DFT results

crystal; case; method; remark; forward activation energy [eV]; Eb,rev referenced to the adsorbed products [eV]
non-crystalline SiO2 with 4.1 surface OH per nm²; "reaction O-H* + O-SiH2Me* → (O)2SiHMe* + H2 (later ligand exchange; following O-H* + SiH3Me → O-SiH2Me* + H2; the grafted Si is bonded to one O of the surface), in-plane supercell area 1.45 nm²"; rev-vdW-DF2//r²SCAN+rVV10; "r2SCAN+rVV10 missed its lab check on barriers; one patch of a glass that a learned potential made"; 1.30; 2.01